Simulation summary

[PBEsol] α-cristobalite SiO2(101) with 4.9 single silanols per nm², band of the antisymmetric N-C stretch of CH3 bonded to N (3 modes per cell) at the reacting site after the step Zn-O-H* + Hf(NMe2)4 → Zn-O-Hf(NMe2)3* + HNMe2 (earlier: ZnMe2 binds at O-H and loses Me as CH4, then H2O replaces the grafted group's Me with OH, releasing CH4), 1.6 nm² cell (remark: not checked against measurements; the product may have lower forms; rough, from few k-points): infrared band strength per cell, summed over the two in-plane axes = 55 km/mol